DFT results

With GGA-PBEsol, we obtain for tetragonal HfTiV2Ge2 in I4mm, No. 107 a cell volume per atom of 15.4 Å3/atom.
Calculations on monoclinic MgCd2Ge3As6 in C2, No. 5 with r²SCAN yield an electronic density of states near the Fermi level (within about 0.4 eV) of 0.161 states/eV per atom and a Γ-point frequency of the computational cell's topmost phonon branch of 316.2 cm^-1.
With r²SCAN, we obtain for rhombohedral AlBP2 in R3m, No. 160 (at 8 GPa) a calculated minimum vertical band gap of 1.953 eV.
With GGA-PBEsol, we obtain for hexagonal NaCuSe in P-6m2, No. 187 a bulk modulus B of 45 GPa.
With optB88-vdW, we obtain for tetragonal SrCaRu2Ge2 in P4mm, No. 99 a calculated energy gap of 0.00 eV.
Calculations on cubic K2NaIrH6 in Fm-3m, No. 225 with LDA yield an average electron effective mass of 0.46 m0.
Calculations on Ta2NbPt in Fm-3m with TPSS yield an enthalpy of formation of -0.26 eV/atom.
Calculations on orthorhombic Rb2TlI3 in Immm, No. 71 (+0.75% biaxial strain in the (001) plane) with PET-OMat-S (machine-learned potential) yield an energy relative to the unstrained structure of 0.309 meV/atom and a mean biaxial stress (tension positive) of 0.130 GPa.
Calculations on tetragonal CrNi2Ag in P4/mmm, No. 123 with r²SCAN yield a mass per unit volume of 9.373 g/cm³, an average distance from each atom to its closest neighbor of 2.483 angstrom, a lattice parameter a of 2.589 angstrom, a c of 7.326 angstrom and a mean Cr-site bond distance (CN = 12) of 2.495 angstrom.
Calculations on tetragonal HfNiGe2 in P4/nmm, No. 129 with PBEsol+DMFT yield a maximum PM-phase persistent d-shell moment of 0.087 μ_B, an instantaneous d-shell moment (maximum over sites) of 0.992 μ_B and a quasiparticle mass renormalization of 1.168.
Calculations on half-Heusler NbIrGe with r²SCAN yield a softest optical mode frequency at q = 0 (negative if unstable) of 200.0 cm^-1, a Tr(κL)/3 at 300 K of 31.83 W/(m·K) and an average lattice thermal conductivity of the isotopically pure crystal at 300 K of 33.52 W/(m·K).
Calculations on V3GaO8 in Cm with GGA-PBEsol (remark: without LO-TO splitting) yield a top zone-centre optical mode of 928 cm^-1.
Calculations on orthorhombic GeSi3O8 in Cmmm, No. 65 with GGA-PBEsol yield a bulk modulus B of 278 GPa.
Calculations on trigonal SnGe3 in P3m1, No. 156 with r²SCAN yield a calculated energy gap of 0.00 eV.
With GGA-PBEsol, we obtain for tetragonal LaLuCu2O2Se2 in P4mm, No. 99 (+2% biaxial strain in the (100) plane, other dimensions held) a softest optical mode frequency at q = 0 (negative if unstable) of 41.03 cm^-1.
With revTPSS, we obtain for monoclinic Pd3PtSn4 in Pm, No. 6 an electronic density of states near the Fermi level (within about 0.4 eV) of 0.276 states/eV per atom.
Calculations on RhPdCu6 in P4/mmm with GGA-PBEsol yield a bulk modulus B of 186 GPa.
Calculations on Pt3InSb in P-6m2 with r2SCAN+rVV10 yield a cell volume per atom of 18.9 Å3/atom.
Calculations on Ca2Rh3Ni in R-3m (-1% uniaxial strain along [1-100]) with r²SCAN yield an average strain perpendicular to the loading direction of 0.330 %.
With GGA-PBEsol, we obtain for trigonal AgTlGeBr6 in P312, No. 149 a bulk modulus B of 17 GPa.
Calculations on rhombohedral Mg2Cd2ZnTe5 in R3m, No. 160 (+3.38% shear strain between [0001] and [1-100]) with HSE yield a calculated minimum vertical band gap of 2.022 eV.
With HSE06+BSE, we obtain for rhombohedral SrClBr in R-3m, No. 166 (+0.5% biaxial strain in the (11-20) plane) an index of refraction n at a wavelength of 589 nm accounting for electron-hole attraction of 1.912.
With r2SCAN+rVV10, we obtain for tetragonal NiCu3Al4 in P4/mmm, No. 123 a cell volume per atom of 12.5 Å3/atom.
With HSE, we obtain for trigonal TaPd2P2 in P-3m1, No. 164 (on the lattice of ZrPd2P2) a calculated energy gap of 0.00 eV.
With GGA-PBEsol, we obtain for Pb4Hg2Se3Te3 in Cm an enthalpy of formation of -0.28 eV/atom.
Calculations on Y2PtCu in Fm-3m with r²SCAN yield a mass per unit volume of 8.656 g/cm³, an average distance from each atom to its closest neighbor of 3.007 angstrom, a lattice parameter a of 6.945 angstrom and a mean Cu-site bond distance (CN = 8) of 3.007 angstrom.
Calculations on tetragonal ZrCoGe in P4/nmm, No. 129 with HSE yield an electronic density of states near the Fermi level (within about 0.2 eV) of 0.581 states/eV per atom, a G_VRH of 96.22 GPa, a Young's modulus (Voigt–Reuss–Hill average) of 242.5 GPa, a C11 of 252.8 GPa, a C12 of 146.2 GPa and a C13 of 100.3 GPa.
Calculations on trigonal CaInAlGe2 in P3m1, No. 156 (on the lattice of SrInAlGe2) with r²SCAN (remark: without LO-TO splitting) yield a top zone-centre optical mode of 257 cm^-1.
Calculations on rhombohedral ScCdAlO4 in R3m, No. 160 with r2SCAN+rVV10 yield a calculated minimum vertical band gap of 2.664 eV.
With HSE, we obtain for post-perovskite CaPtO3 a calculated energy gap of 3.02 eV.
Calculations on CdZn3SeTe3 in R3m with r2SCAN+D4 yield an enthalpy of formation of -0.60 eV/atom.
With GGA-PBEsol, we obtain for monoclinic SnCl2 in P21/m, No. 11 a mean high-frequency relative permittivity of 4.674 and a long-wavelength refractive index n∞ averaged over polarisation directions of 2.162.